DFT results

- monoclinic HfO2 [P21/c], Ba on Hf's site next to Ti on Hf's site, charge -1, spin 1/2, about C1 symmetry, nucleus: O with 1 Ti at 1.85 Å, 1 O at 2.04 Å, 1 Hf at 2.12 Å and 1 Ba at 2.51 Å, 2.04 Å from the atom with the most spin: r2SCAN on HSE06 geometries (remark: this charge is never the stable one; in a test radical the isotropic part was over 25% off the all-electron value) ¹⁷O isotropic hyperfine coupling constant -87.2 MHz, electron–nuclear dipolar coupling constant T for ¹⁷O (A∥ = A_iso + 2T) -58.5 MHz
- α-alumina [R3̄c], carbon-calcium pair (C_Al–Ca_Al), charge -3, spin 1/2, about C1 symmetry, nucleus: O with 1 C at 1.41 Å, 2 Al at 1.85 to 1.92 Å and 1 Ca at 2.12 Å, 1.41 Å from the atom with the most spin: r2SCAN on HSE06 geometries (remark: in a test radical the isotropic part was over 25% off the all-electron value) ¹⁷O isotropic hyperfine coupling constant -26.2 MHz, electron–nuclear dipolar coupling constant T for ¹⁷O (A∥ = A_iso + 2T) -11.0 MHz